First-principles data

| Compound | Symmetry | Case | Method | Remark | Closest tin–oxygen distance, charge state +2 [Å] | Sn displacement from the ideal lattice site, charge state +2 [Å] | Closest tin–oxygen distance, charge state +1 [Å] | Sn displacement from the ideal lattice site, charge state +1 [Å] | Closest tin–oxygen distance, charge state 0 [Å] | Sn displacement from the ideal lattice site, charge state 0 [Å] |
|---|---|---|---|---|---|---|---|---|---|---|
| tetragonal barium metatitanate | P4mm, #99 | Sn_Ba defect | HSE | the perfect host is probably unstable at 0 K | 2.04 | 0.94 | 2.11 | 0.81 | 2.26 | 0.58 |